Crystal	Symmetry	System	Theory	Remark	γ_surf [J m⁻²]
ZnSnAsP	I212121	(211) surface	r2SCAN	-	0.74
Cu5Ge2Se7	C2	(111) surface	r2SCAN	-	0.48
Mg40Zn7GeN32	#44	(010) surface plane	r2SCAN	-	0.93
tetragonal Mo2B	#140	(101) surface plane	r2SCAN	-	3.20
Cu4Al4MoO4(SO4)7	#8	(021) surface plane	r2SCAN	-	0.54
BaAlBO4	#8	(110) surface plane	r2SCAN	may be polar	1.09
KCaAs	#129	(001) surface plane	r2SCAN+rVV10	-	0.31
Co2N	#123	(101) surface plane	r2SCAN	-	1.50
Li3TaO4	P2/c	(11-1) surface	r2SCAN	-	0.79
Hg2InBi5	#8	(20-1) surface plane	r2SCAN+rVV10	-	0.45
TaFeSi2	#71	(013) surface plane	r2SCAN	-	2.22
Ti2Sn	P-62m	(11-21) surface	r2SCAN	-	1.34
Ti3W	#11	(20-3) surface plane	r2SCAN	-	2.08
La2Pt3GaSi4	#72	(130) surface plane	r2SCAN	-	1.28
Er3CuGe3	#12	(20-1) surface plane	r2SCAN	-	1.01
RuSeS	P213	(201) surface	r2SCAN	-	1.43